Relaxed structures from a DFT study of N on O's site near the interface of amorphous Al2O3 on amorphous In3GaZn2O8

They can include metastable forms and reference structures, such as a clean host or a free molecule. Learned potentials proposed many of the starting structures, and made any amorphous part.

A periodic cell (Al52Ga10In30NO157Zn20, charge +1), relaxed in r2SCAN:
270
Lattice="11 0 0 0 11 0 0 0 26.1985" pbc="T T T"
O 7.54 9.483 0.246
O 0.327 10.078 0.21
In 8.238 3.529 0.387
In 2.56 3.771 0.636
O 5.545 7.172 0.61
Zn 6.921 0.243 0.8
Zn 3.576 0.367 0.771
O 9.238 5.192 0.987
Ga 5.734 5.285 1.034
O 5.975 3.204 1.144
In 3.478 7.477 1.1
In 9.401 9.128 1.067
O 1.328 7.75 1.157
O 3.859 5.237 1.42
In 0.096 6.051 1.396
Zn 0.057 2.453 1.611
O 9.19 2.259 1.701
O 3.277 9.695 1.732
O 3.292 2.062 1.917
Zn 1.343 9.731 1.954
O 1.052 4.005 2.266
O 5.852 0.129 2.434
O 9.467 7.512 2.397
O 0.877 0.827 2.559
O 8.869 10.539 2.568
O 6.547 5.651 2.734
Zn 8.479 5.749 2.688
In 5.333 2.14 2.785
O 3.97 7.292 3.164
Zn 4.135 5.208 3.415
Ga 10.341 0.131 3.49
Ga 2.342 1.577 3.483
Zn 8.88 2.77 3.515
O 0.594 6.547 3.613
O 0.262 9.477 3.636
In 4.306 9.496 3.553
O 7.176 2.002 3.919
O 9.468 4.541 3.996
Ga 10.224 7.774 4.103
In 7.287 10.74 4.13
O 4.717 3.544 4.206
O 6.173 8.967 4.214
O 3.55 0.399 4.274
In 0.672 4.472 4.308
Zn 2.335 7.159 4.274
In 6.438 6.925 4.517
O 10.068 1.549 4.587
O 2.676 5.325 4.826
O 1.791 2.611 4.919
O 8.566 7.174 4.995
O 2.958 8.752 5.215
Zn 1.204 9.549 5.38
In 6.324 2.907 5.605
O 6.883 5.023 5.633
O 8.857 10.217 5.571
O 10.87 8.152 5.901
Zn 4.322 0.522 6.035
O 6.356 0.545 5.965
In 8.985 5.046 6.028
In 3.162 3.931 6.2
O 5.207 6.97 6.23
O 0.134 4.889 6.301
In 9.208 1.102 6.449
Zn 1.207 1.661 6.576
O 4.517 2.396 6.617
O 8.153 2.999 6.723
In 8.897 8.451 6.807
O 1.189 10.72 6.877
Zn 0.419 6.618 7.041
In 3.921 8.263 7.091
Zn 5.91 5.514 7.255
O 10.622 2.076 7.542
O 9.39 6.481 7.632
O 4.353 10.289 7.575
O 2.142 2.934 7.821
O 1.812 7.809 7.873
O 4.214 4.775 8.012
O 7.232 8.781 8.005
In 6.476 10.781 7.95
Ga 0.966 9.529 8.233
O 8.392 0.607 8.347
In 4.064 2.572 8.697
In 7.808 2.812 8.802
O 6.001 1.748 8.923
O 6.867 4.864 8.879
O 10.218 9.238 8.852
In 0.412 3.096 9.123
Zn 8.629 5.708 9.21
O 4.48 8.009 9.209
O 9.458 3.96 9.737
Zn 2.276 7.571 9.805
In 3.995 10.077 9.817
O 3.351 1.032 9.877
In 4.866 5.333 9.947
In 6.635 8.221 9.937
O 1.853 9.675 9.861
In 9.402 0.117 10.078
O 6.112 10.271 10.171
O 10.976 1.377 10.37
O 8.546 7.245 10.44
Ga 10.17 8.153 10.426
O 1.595 3.93 10.624
Zn 1.65 0.544 10.664
O 4.554 3.398 10.655
O 0.548 7.009 10.692
O 8.045 1.692 10.834
Zn 6.047 1.382 10.857
O 3.24 6.392 11.01
O 6.086 6.502 11.163
Ga 3.011 3.058 11.595
O 9.809 9.615 11.559
In 9.118 3.183 11.707
In 1.506 5.567 11.957
O 3.765 9.534 11.983
Zn 7.91 6.503 12.219
O 2.304 1.509 12.266
In 4.551 7.49 12.282
O 5.477 1.213 12.663
O 6.283 8.592 12.685
O 8.195 4.673 12.821
Zn 5.472 10.329 12.83
O 10.655 2.975 12.961
O 2.922 4.295 12.966
Ga 9.948 9.175 13.39
O 8.749 7.679 13.508
Ga 1.069 1.726 13.56
In 2.397 9.42 13.573
O 0.566 8.336 13.74
O 0.413 5.591 13.773
O 10.804 0.17 13.866
O 3.372 7.484 13.922
Ga 6.103 1.889 14.231
O 5.867 3.742 14.279
N 1.24 0.016 14.445
O 7.958 2.254 14.409
Al 10.815 4.054 14.355
Zn 4.051 4.384 14.426
Al 7.671 4.14 14.454
In 7.166 8.53 14.6
O 6.33 10.471 14.717
O 1.056 2.949 14.922
Al 0.61 6.966 14.85
O 9.156 9.748 15.047
In 9.259 0.896 15.421
O 9.411 4.357 15.416
O 7.281 5.638 15.46
O 3.009 9.346 15.658
Al 3.599 7.587 15.776
O 4.084 5.738 15.884
O 10.244 7.159 15.947
O 5.639 7.665 15.926
O 5.342 1.556 15.967
O 1.899 6.722 15.991
Al 8.808 6.159 16.265
Al 1.777 10.47 16.255
Al 6.14 0.02 16.367
O 3.074 3.487 16.355
Al 5.756 5.821 16.452
Al 9.759 8.815 16.46
Al 1.292 2.605 16.67
Al 2.399 5.138 16.683
O 10.43 2.01 16.776
O 8.141 8.046 16.761
O 7.83 0.276 16.899
O 2.113 1.066 16.866
O 0.256 9.697 16.943
Al 4.572 2.803 17.006
O 0.655 4.318 17.063
Al 9.754 3.625 17.293
O 5.716 4.142 17.275
O 5.484 9.776 17.414
Al 6.501 8.197 17.53
O 8.84 5.187 17.75
O 8.02 2.853 17.784
O 3.772 7.718 17.801
O 6.508 6.376 18.039
Al 7.218 4.387 18.195
O 2.572 10.197 18.227
Al 7.886 1.22 18.395
O 2.529 5.306 18.433
Al 4.062 9.347 18.354
O 4.195 1.955 18.478
Al 2.533 1.066 18.727
O 1.436 2.555 18.717
Al 0.823 9.609 18.687
Al 2.674 6.949 18.959
O 10.2 3.492 19.136
Al 1.066 4.38 19.053
O 6.433 0.597 19.187
O 1.285 7.983 19.154
O 10.108 9.095 19.243
O 6.802 8.536 19.267
O 9.304 0.887 19.388
O 0.777 0.215 19.52
Al 10.861 1.854 19.486
O 0.018 5.768 19.451
Al 7.168 6.806 19.742
O 7.439 4.709 19.929
Al 9.399 5.038 19.896
Al 10.616 7.439 19.92
Al 5.03 1.523 20.011
O 8.881 6.812 20.049
O 4.496 9.341 20.139
Al 6.34 9.985 20.312
Al 9.436 10.349 20.268
O 3.292 0.861 20.436
O 3.403 6.788 20.548
O 1.817 4.303 20.865
O 5.892 6.394 20.911
O 5.86 2.82 20.989
O 7.935 10.22 21.084
O 0.426 1.915 21.224
Al 6.09 4.629 21.342
Al 4.792 7.765 21.32
Al 0.934 0.205 21.441
O 5.519 0.348 21.403
O 2.021 9.807 21.524
Al 3.745 10.446 21.508
O 9.795 4.646 21.602
Al 2.904 5.493 21.628
O 0.093 7.453 21.629
O 10.391 10.413 21.72
O 6.136 8.792 21.976
Al 1.338 3.102 22.068
O 4.321 4.58 22.209
Al 6.471 1.665 22.319
Al 1.65 8.16 22.388
Al 0.059 5.762 22.502
O 3.585 8.304 22.582
O 8.134 2.281 22.678
Al 7.518 9.581 22.676
O 7.144 4.845 22.837
O 1.843 6.31 22.776
Al 8.778 4.08 22.943
O 2.723 2.423 23
O 0.599 4.053 23.309
O 3.928 10.91 23.31
O 0.977 0.429 23.412
Al 10.424 10.018 23.423
Al 4.104 3.402 23.514
O 8.951 8.915 23.48
O 6.982 0.09 23.571
O 5.544 2.381 23.694
O 9.792 5.89 23.77
Al 2.604 0.872 23.876
O 0.711 8.819 23.861
O 4.968 6.45 24.059
Al 6.515 5.772 24.228
Al 4.104 7.917 24.21
Al 8.519 1.521 24.262
Al 9.218 7.385 24.418
Al 5.365 10.808 24.358
O 9.801 0.331 24.569
O 9.305 3.359 24.581
O 7.517 7.125 24.836
O 5.346 9.104 24.82
Al 0.033 3.871 24.947
O 3.978 3.4 25.297
O 2.779 8.049 25.344
Al 0.489 0.623 25.367
O 2.305 0.634 25.555
Al 5.654 2.589 25.591
O 6.56 4.619 25.572
Al 0.988 8.417 25.621
O 7.429 1.791 25.652
O 5.152 0.769 25.841
O 0.419 2.351 25.849
O 10.237 7.768 25.803
Al 6.516 8.221 25.822
O 0.997 4.967 25.951

A periodic cell (Al52Ga10In30NO157Zn20, charge +4, net moment 1 μB), relaxed in r2SCAN:
270
Lattice="11 0 0 0 11 0 0 0 26.1985" pbc="T T T"
In 8.186 3.552 0.2
O 0.353 10.129 0.21
O 7.534 9.446 0.265
In 2.562 3.785 0.607
O 5.553 7.143 0.582
Zn 6.818 0.15 0.816
Zn 3.509 0.382 0.774
Ga 5.727 5.276 1.032
O 5.971 3.186 1.105
O 9.315 5.029 1.116
In 3.502 7.493 1.1
In 9.412 9.173 1.098
O 1.357 7.785 1.186
O 3.86 5.235 1.418
In 0.17 6.067 1.464
Zn 0.135 2.488 1.57
O 9.229 2.58 1.739
O 3.281 9.71 1.735
O 3.295 2.081 1.917
Zn 1.345 9.752 1.948
O 1.074 4.035 2.303
O 9.472 7.493 2.398
O 5.825 0.131 2.476
O 8.884 10.685 2.509
O 0.858 0.872 2.555
O 6.553 5.638 2.732
Zn 8.472 5.759 2.738
In 5.336 2.162 2.773
O 4.003 7.293 3.169
Zn 4.117 5.2 3.399
Ga 10.356 0.152 3.518
Ga 2.345 1.594 3.477
In 4.321 9.513 3.549
Zn 8.879 2.822 3.608
O 0.608 6.559 3.644
O 0.24 9.49 3.626
O 7.189 2.009 3.903
O 9.475 4.581 4.04
Ga 10.221 7.77 4.118
In 7.285 10.748 4.129
O 4.719 3.549 4.208
O 6.188 8.966 4.207
O 3.51 0.389 4.285
In 0.677 4.479 4.347
Zn 2.366 7.165 4.278
In 6.401 6.924 4.525
O 10.079 1.583 4.599
O 2.684 5.335 4.84
O 1.791 2.612 4.922
O 8.552 7.18 5
O 2.992 8.747 5.226
Zn 1.226 9.525 5.351
O 8.879 10.222 5.534
In 6.348 2.906 5.599
O 6.873 5.02 5.656
O 10.872 8.156 5.909
Zn 4.314 0.516 6.024
O 6.349 0.532 5.954
In 8.977 5.082 6.057
In 3.191 3.903 6.153
O 5.24 7.006 6.299
O 0.124 4.866 6.351
In 9.225 1.088 6.452
Zn 1.243 1.603 6.548
O 4.548 2.391 6.598
O 8.204 2.993 6.709
In 8.88 8.46 6.793
O 1.298 10.673 6.857
Zn 0.425 6.615 7.047
In 3.912 8.287 7.119
Zn 5.909 5.512 7.281
O 10.693 1.843 7.644
O 9.391 6.519 7.644
O 4.327 10.337 7.633
O 2.172 2.902 7.766
O 1.821 7.792 7.902
In 6.458 10.794 7.949
O 7.228 8.808 8.027
O 4.24 4.743 8.07
Ga 0.994 9.513 8.216
O 8.375 0.596 8.339
In 4.09 2.59 8.655
In 7.827 2.804 8.777
O 6.002 1.735 8.891
O 6.911 4.839 8.893
O 10.246 9.251 8.863
In 0.47 3.042 9.092
Zn 8.664 5.706 9.214
O 4.386 8.048 9.285
O 9.533 3.95 9.668
Zn 2.374 7.48 9.81
In 3.96 10.157 9.834
In 6.625 8.249 9.941
O 1.848 9.732 9.861
In 9.421 0.097 10.035
O 3.278 1.18 10.026
In 4.952 5.241 9.997
O 6.062 10.286 10.225
O 8.584 7.258 10.441
Ga 10.244 8.107 10.387
O 10.897 1.436 10.525
O 1.815 3.696 10.561
O 4.767 3.307 10.715
O 0.621 6.939 10.678
Zn 1.502 0.447 10.757
O 8.061 1.692 10.824
Zn 6.086 1.521 10.865
O 3.284 6.223 11.087
O 6.104 6.528 11.141
Ga 3.22 2.618 11.436
In 9.204 3.158 11.63
O 9.899 9.587 11.555
In 1.517 5.324 11.863
O 3.748 9.534 11.977
Zn 7.902 6.462 12.159
In 4.541 7.478 12.258
O 2.301 1.209 12.411
O 5.4 1.232 12.64
O 10.882 3.435 12.722
O 8.166 4.625 12.702
O 6.263 8.598 12.668
Zn 5.532 10.354 12.714
O 2.793 3.771 13.004
Ga 1.383 2.424 13.339
Ga 9.862 9.006 13.311
O 8.676 7.611 13.538
In 2.453 9.387 13.555
O 0.606 5.69 13.779
O 0.583 8.446 13.759
O 3.382 7.467 13.926
O 0.131 0.625 13.994
Ga 6.069 1.886 14.209
O 5.817 3.741 14.205
Al 7.609 4.177 14.345
Al 10.787 4.244 14.319
O 7.939 2.288 14.354
Zn 3.975 4.28 14.43
N 1.063 0.006 14.54
In 7.073 8.52 14.595
O 6.361 10.512 14.691
Al 0.679 7.055 14.863
O 9.344 9.915 14.899
O 0.871 3.01 14.954
O 9.346 4.476 15.251
O 7.217 5.68 15.365
In 9.149 0.999 15.489
O 2.972 9.363 15.594
O 4.049 5.703 15.84
Al 3.609 7.574 15.786
O 5.314 1.573 15.949
O 10.211 7.208 15.857
O 5.572 7.669 15.922
Al 8.824 6.094 16.105
O 1.899 6.777 16.057
O 3.013 3.477 16.326
Al 9.751 8.883 16.344
Al 6.111 0.032 16.352
Al 5.73 5.823 16.418
Al 1.854 10.408 16.443
O 8.084 8.233 16.619
Al 1.218 2.623 16.69
Al 2.366 5.151 16.692
O 2.044 1.075 16.835
O 10.374 2.044 16.818
O 7.793 0.286 16.92
Al 4.537 2.815 17.004
O 0.256 9.681 16.962
O 0.597 4.342 17.095
O 5.696 4.153 17.252
Al 9.738 3.637 17.409
O 5.446 9.787 17.387
Al 6.5 8.226 17.503
O 8.812 5.193 17.635
O 8 2.852 17.807
O 3.755 7.726 17.797
O 6.533 6.398 17.988
Al 7.212 4.413 18.165
O 2.564 10.184 18.189
Al 7.85 1.221 18.435
O 2.513 5.303 18.436
Al 4.072 9.339 18.387
O 4.15 1.952 18.466
O 1.392 2.563 18.71
Al 0.765 9.587 18.736
Al 2.49 1.077 18.752
Al 2.665 6.949 18.963
Al 1.06 4.39 19.096
O 6.398 0.575 19.205
O 10.153 3.497 19.212
O 1.27 7.971 19.172
O 6.797 8.549 19.242
O 10.093 9.09 19.306
O 9.28 0.878 19.41
O 0.782 0.222 19.512
Al 10.832 1.849 19.515
O 10.987 5.749 19.512
Al 7.161 6.817 19.717
O 7.446 4.703 19.906
Al 4.989 1.493 20
Al 9.378 5.038 20.017
Al 10.601 7.428 19.963
O 8.861 6.808 20.079
O 4.486 9.327 20.149
Al 6.324 9.964 20.338
Al 9.405 10.347 20.306
O 3.285 0.819 20.425
O 3.406 6.778 20.542
O 1.823 4.288 20.859
O 5.885 6.377 20.872
O 5.844 2.804 20.953
O 7.91 10.213 21.118
O 0.418 1.915 21.235
Al 6.064 4.622 21.307
Al 4.787 7.733 21.329
O 5.493 0.324 21.434
Al 0.915 0.207 21.468
O 1.982 9.798 21.524
Al 3.714 10.395 21.541
Al 2.913 5.478 21.618
O 9.738 4.664 21.727
O 0.09 7.43 21.666
O 10.372 10.425 21.743
O 6.14 8.749 21.959
Al 1.354 3.091 22.075
O 4.326 4.552 22.184
Al 6.402 1.664 22.272
Al 1.647 8.152 22.403
Al 0.114 5.758 22.57
O 3.591 8.349 22.568
O 8.092 2.135 22.697
Al 7.529 9.487 22.682
O 7.118 4.768 22.807
O 1.9 6.323 22.775
Al 8.676 3.868 22.893
O 2.748 2.393 22.962
O 0.67 4.063 23.311
O 3.891 10.887 23.344
O 0.959 0.431 23.432
Al 10.442 9.992 23.438
Al 4.106 3.386 23.498
O 8.98 8.867 23.475
O 6.989 10.975 23.639
O 5.536 2.331 23.693
Al 2.586 0.887 23.893
O 0.723 8.807 23.884
O 10.117 5.952 24.011
O 4.998 6.458 23.962
Al 8.316 1.19 24.232
Al 6.531 5.761 24.178
Al 4.097 7.893 24.195
Al 5.327 10.748 24.369
O 9.248 3.526 24.549
Al 9.295 7.387 24.47
O 9.768 0.27 24.579
O 7.57 7.084 24.811
O 5.355 9.053 24.815
Al 10.954 4.087 24.906
O 3.979 3.386 25.278
O 2.791 8.042 25.348
Al 0.439 0.702 25.356
O 2.261 0.782 25.578
Al 5.601 2.521 25.595
O 6.544 4.652 25.557
Al 1.002 8.439 25.647
O 7.416 1.723 25.668
O 5.12 0.719 25.849
O 0.279 2.439 25.816
Al 6.544 8.176 25.801
O 10.236 7.824 25.891
O 1.025 5.016 25.997

A periodic cell (Al52Ga10In30NO157Zn20, charge +3), relaxed in r2SCAN:
270
Lattice="11 0 0 0 11 0 0 0 26.1985" pbc="T T T"
O 0.321 10.081 0.213
O 7.528 9.481 0.259
In 8.232 3.522 0.396
In 2.545 3.764 0.627
O 5.532 7.16 0.599
Zn 6.903 0.241 0.792
Zn 3.576 0.357 0.77
O 9.222 5.189 0.989
Ga 5.725 5.279 1.029
In 3.468 7.464 1.088
In 9.394 9.131 1.066
O 5.982 3.213 1.154
O 1.324 7.749 1.162
O 3.849 5.228 1.414
In 0.082 6.056 1.389
Zn 0.051 2.456 1.603
O 9.188 2.242 1.704
O 3.277 9.684 1.726
O 3.302 2.054 1.92
Zn 1.343 9.724 1.942
O 1.048 3.996 2.269
O 5.844 0.116 2.444
O 9.457 7.509 2.399
O 0.87 0.815 2.542
O 8.867 10.528 2.584
O 6.527 5.643 2.748
Zn 8.46 5.752 2.681
In 5.334 2.135 2.779
O 3.977 7.281 3.16
Zn 4.128 5.197 3.392
Ga 10.347 0.129 3.477
Ga 2.338 1.548 3.458
Zn 8.892 2.753 3.514
In 4.317 9.482 3.531
O 0.586 6.538 3.621
O 0.259 9.467 3.631
O 7.182 1.981 3.914
O 9.457 4.531 3.99
Ga 10.221 7.769 4.094
In 7.287 10.716 4.117
O 4.708 3.536 4.22
Zn 2.335 7.145 4.248
O 6.164 8.953 4.243
O 3.522 0.362 4.279
In 0.657 4.463 4.301
In 6.407 6.908 4.522
O 10.083 1.53 4.607
O 2.666 5.315 4.819
O 1.781 2.579 4.896
O 8.552 7.147 4.991
O 2.98 8.714 5.223
Zn 1.223 9.515 5.341
In 6.36 2.883 5.593
O 8.845 10.191 5.581
O 6.873 4.99 5.658
O 10.868 8.137 5.906
Zn 4.334 0.482 6.009
O 6.359 0.515 5.969
In 8.978 5.056 6.006
In 3.195 3.847 6.084
O 0.11 4.835 6.318
O 5.241 6.971 6.293
In 9.211 1.062 6.449
Zn 1.215 1.582 6.52
O 4.556 2.358 6.593
O 8.209 2.971 6.719
In 8.87 8.423 6.772
O 1.312 10.652 6.854
Zn 0.416 6.583 7.018
In 3.895 8.246 7.093
Zn 5.906 5.477 7.274
O 9.383 6.489 7.629
O 4.34 10.304 7.627
O 10.691 1.783 7.665
O 2.163 2.886 7.736
O 1.793 7.763 7.906
O 7.217 8.788 8.001
In 6.465 10.782 7.958
O 4.234 4.716 8.062
Ga 0.965 9.486 8.195
O 8.365 0.594 8.364
In 4.081 2.581 8.629
In 7.826 2.793 8.776
O 5.989 1.72 8.932
O 6.897 4.833 8.909
O 10.228 9.246 8.879
In 0.469 3.03 9.07
Zn 8.665 5.686 9.201
O 4.373 7.982 9.236
O 9.542 3.942 9.661
Zn 2.345 7.483 9.816
O 1.837 9.724 9.832
In 3.946 10.135 9.781
In 6.601 8.165 9.867
O 3.271 1.179 10.011
In 4.903 5.276 9.974
In 9.414 0.099 10.053
O 6.053 10.181 10.246
O 8.564 7.228 10.448
Ga 10.212 8.099 10.394
O 1.803 3.708 10.546
O 10.89 1.438 10.552
Zn 1.495 0.429 10.739
O 4.749 3.34 10.725
O 0.596 6.944 10.707
O 8.054 1.727 10.838
Zn 6.076 1.756 10.921
O 3.258 6.231 11.095
O 6.075 6.524 11.158
Ga 3.191 2.627 11.399
In 9.22 3.181 11.636
O 9.88 9.575 11.574
In 1.497 5.334 11.877
O 3.755 9.495 11.89
Zn 7.869 6.462 12.191
In 4.528 7.472 12.285
O 2.283 1.222 12.388
Zn 5.622 10.337 12.366
O 5.441 1.182 12.627
O 10.906 3.515 12.713
O 8.149 4.614 12.72
O 6.242 8.598 12.735
O 2.801 3.782 12.995
Ga 1.396 2.47 13.294
Ga 9.865 8.964 13.326
O 8.65 7.605 13.564
In 2.544 9.504 13.557
O 0.635 5.714 13.826
O 0.605 8.525 13.832
O 3.353 7.522 13.929
O 0.222 0.572 14.204
O 5.834 3.604 14.213
Ga 6.135 1.708 14.254
O 7.996 2.249 14.36
Al 7.593 4.114 14.356
Zn 4.023 4.198 14.443
Al 10.81 4.263 14.36
In 7.075 8.637 14.619
N 1.125 10.858 14.61
O 6.453 10.656 14.764
O 0.837 2.937 14.928
Al 0.712 7.096 14.895
O 9.342 9.902 14.898
O 9.355 4.458 15.277
O 7.206 5.628 15.368
In 9.197 0.99 15.532
O 3.006 9.363 15.645
O 4.055 5.705 15.802
Al 3.62 7.596 15.788
O 10.214 7.208 15.858
O 5.584 7.678 15.914
O 5.346 1.577 16.032
Al 8.809 6.104 16.089
O 1.921 6.804 16.091
O 3.023 3.476 16.3
Al 5.726 5.83 16.41
Al 9.75 8.878 16.36
Al 6.168 0.07 16.465
Al 1.828 10.382 16.455
O 8.08 8.229 16.617
Al 1.227 2.621 16.687
Al 2.381 5.159 16.679
O 2.044 1.067 16.797
O 10.396 2.058 16.861
O 7.871 0.276 16.99
Al 4.542 2.824 17.026
O 0.622 4.359 17.018
O 0.236 9.665 17.006
O 5.68 4.174 17.27
Al 9.744 3.668 17.374
O 5.46 9.779 17.399
Al 6.496 8.218 17.514
O 8.819 5.223 17.635
O 8.006 2.884 17.797
O 3.777 7.723 17.815
O 6.534 6.403 17.984
Al 7.209 4.443 18.161
O 2.563 10.204 18.206
O 2.522 5.303 18.428
Al 4.067 9.346 18.383
Al 7.873 1.268 18.467
O 4.135 1.984 18.494
O 1.411 2.584 18.686
Al 2.497 1.089 18.769
Al 0.77 9.607 18.77
Al 2.668 6.952 18.968
Al 1.07 4.407 19.101
O 6.388 0.614 19.165
O 10.188 3.53 19.17
O 1.283 7.99 19.184
O 6.795 8.551 19.25
O 10.101 9.118 19.34
O 9.289 0.926 19.45
O 0.786 0.253 19.512
Al 10.843 1.877 19.506
O 0.003 5.783 19.466
Al 7.162 6.82 19.73
O 7.451 4.736 19.899
Al 5 1.533 20.026
Al 9.389 5.059 19.964
Al 10.602 7.449 19.959
O 8.87 6.825 20.058
O 4.481 9.346 20.145
Al 6.317 9.982 20.331
Al 9.408 10.381 20.322
O 3.276 0.855 20.445
O 3.396 6.789 20.555
O 1.816 4.313 20.871
O 5.881 6.394 20.882
O 5.865 2.826 20.98
O 7.902 10.242 21.103
O 0.431 1.942 21.225
Al 6.082 4.635 21.337
Al 4.785 7.754 21.335
O 5.504 0.354 21.403
Al 0.92 0.235 21.494
O 1.984 9.816 21.514
Al 3.722 10.43 21.535
O 9.793 4.654 21.641
Al 2.903 5.503 21.646
O 0.075 7.452 21.663
O 10.368 10.461 21.76
O 6.129 8.787 21.964
Al 1.34 3.118 22.087
O 4.322 4.583 22.203
Al 6.466 1.664 22.323
Al 1.633 8.176 22.4
Al 0.061 5.772 22.549
O 3.576 8.351 22.572
O 8.128 2.282 22.684
Al 7.496 9.579 22.693
O 7.137 4.854 22.829
O 1.85 6.329 22.79
O 2.73 2.439 22.999
Al 8.76 4.073 22.962
O 0.612 4.073 23.325
O 3.919 10.923 23.322
O 0.986 0.465 23.418
Al 10.394 10.013 23.449
Al 4.108 3.413 23.517
O 8.931 8.909 23.489
O 6.969 0.093 23.576
O 5.542 2.386 23.694
O 9.796 5.884 23.812
Al 2.61 0.901 23.895
O 0.702 8.84 23.87
O 4.964 6.478 24.005
Al 6.498 5.777 24.221
Al 4.094 7.937 24.203
Al 8.518 1.526 24.271
Al 9.203 7.38 24.437
Al 5.356 10.819 24.368
O 9.799 0.334 24.583
O 9.301 3.354 24.588
O 7.503 7.12 24.845
O 5.341 9.111 24.822
Al 0.022 3.889 24.956
O 3.972 3.402 25.299
O 2.77 8.051 25.338
Al 0.488 0.631 25.373
O 2.302 0.644 25.569
Al 5.654 2.605 25.59
O 6.535 4.609 25.557
Al 0.982 8.423 25.625
O 7.423 1.793 25.657
O 0.424 2.365 25.849
O 10.231 7.772 25.813
Al 6.506 8.222 25.827
O 5.15 0.78 25.851
O 0.991 4.979 25.96
